Simulation summary

compound, symmetry, case, theory, remark, E_f [eV]
RhCo3Al4, "P4/mmm, #123", "neutral H at an interstitial site (H(i)), supercell size: 32 atoms, reference: pure elements", GGA-PBEsol, doubtful, 0.58
Ga7As5Sb2, P1, "neutral Ga-on-Sb antisite (site 1 of 2), 28-atom cell, from the pure elements", TM, doubtful: it includes the strain energy of another functional's geometry, 1.32